Simulation summary

crystal; space group; case; theory; remark; result
Hg2 Mg1 Te3; Imm2; -; PET-MAD-S 1.6 (machine-learned potential); -; energy of formation -0.50 eV per atom
Ni1 Si3 V1; P2/m; -; HSE06; doubtful: the cell isn't fully relaxed; net moment 0.42 μB per atom
WTeO6; P3; -; evGW0@r²SCAN; -; "onset of strong absorption (10 per μm) 4.300 eV; reflectance at 589 nm 15.66 %; refractive index at 589 nm 2.310; extinction coefficient at 589 nm 0.000; refractive index at 193 nm 1.749; extinction coefficient at 193 nm 1.479"
Ga4AlP2As3; Imm2; -; HSE12s; -; calculated band gap 2.00 eV
Ga1 Mg1 S1 Sc1 Se2 Te1; P1; -; HSE06; -; volume 28.5 Å³ per atom
Cu4 Pd1 Sr1; P-6m2; -; PBEsol; -; volume 15.8 Å³ per atom
N5 Ti4; I4/m; sheared by +5.4% between the [110] and [001] axes; optB88-vdW; -; density of states within about 0.2 eV of the Fermi level 0.243 states/eV per atom
Au3 In1 Sn3; R-3; -; r²SCAN-L; doubtful: it includes the strain energy of another functional's geometry; energy of formation -0.04 eV per atom
Cd3 S3 Sn2 Te2; R3m; -; AM05; -; density of states within about 0.2 eV of the Fermi level 0.098 states/eV per atom
Cr1 N2; P6_3/mmc; -; LDA; -; volume 7.5 Å³ per atom
Al8 Fe4 Hf1; I4/mmm; at a pressure of 2.5 GPa; r2SCAN; doubtful; orbital moment of the most magnetic element 0.048 μB
ordered Mg0.25Cd0.75Se0.75Te0.25; Amm2; -; HSE06; -; "calculated smallest direct gap 1.520 eV; hole mass (harmonic mean over directions) 0.304 m_e"
NbSn2S6; C2/m; -3% uniaxial strain along [001]; rev-vdW-DF2; -; "density of states within about 0.2 eV of the Fermi level 0.249 states/eV per atom; energy relative to the unstrained cell 2.500 meV/atom; uniaxial stress, positive in tension -1.091 GPa"
ordered PbTe0.5Se0.5; Ima2; lattice parameters set to In2TeSe values; vdW-DF-cx; -; density of states within about 0.4 eV of the Fermi level 0.340 states/eV per atom
In3 Se2; R-3m; -; SevenNet-0 (machine-learned potential); -; energy of formation -0.40 eV per atom
Cu1 Mn1 O2; P-1; +2% [100] uniaxial strain; PBEsol+DMFT; -; calculated band gap 1.55 eV